Calculated properties

Crystal & Space group & System & Theory & Remark & Result \\
\hline
Zr₂TiSi₆ & C222 & - & PET-OMat-S (machine-learned potential) & - & bulk modulus 124 GPa \\
marcasite-type nickel diselenide & - & - & PET-OMat-S (machine-learned potential) & - & lowest optical phonon at the zone centre (negative if imaginary) 84.18 cm⁻¹ \\
Si2Sb2TeSe5 & P1 & at 1 GPa & r2SCAN+D3(BJ) & - & lattice constant a 6.717 Å; lattice constant b 6.753 Å; lattice constant c 7.748 Å; density 5.161 g/cm³; mean distance to the nearest neighbour 2.424 Å; shortest distance from Sb to its first shell of neighbours 2.873 Å \\
HfSiCSn & P3m1 & - & HISS & - & density of states within about 0.2 eV of the Fermi level 0.446 states/eV per atom; mean Fermi velocity 3.571 10⁵ m/s \\
K₄InI₃Br₂ & C2/m & - & GAM & - & mean electronic relative permittivity 3.341; long-wavelength refractive index (mean over directions) 1.828 \\
La₂CuGeAl₆ & P4mm & - & r2SCAN & - & phonon-limited resistivity at 300 K 38.5 μΩ cm \\
HfPb₂GeO₈ & Cmm2 & - & HSE06 & doubtful: it includes the strain energy of another functional's geometry & energy of formation -1.71 eV/atom \\
Mg5SSe4 & Immm & - & PBEsol & - & bulk modulus 67 GPa \\
BaPt₄Mg & F4̄3m & - & PET-OMat-S (machine-learned potential) & without LO-TO splitting & top optical phonon 192 cm-1 \\
FeIr₂Cd₃ & P4/mmm & in the unit cell of FeIr₂Al₃ & MACE-MPA-0 (machine-learned potential) & - & lowest optical phonon at the zone centre (negative if imaginary) 123.8 cm⁻¹ \\
NiAu₄In & P4/mmm & - & LDA & - & volume 16.2 Å³/atom \\
TiPtCu4 & F-43m & +3% shear strain between [110] and [001] & PBEsol & without LO-TO splitting & top optical phonon 395 cm-1 \\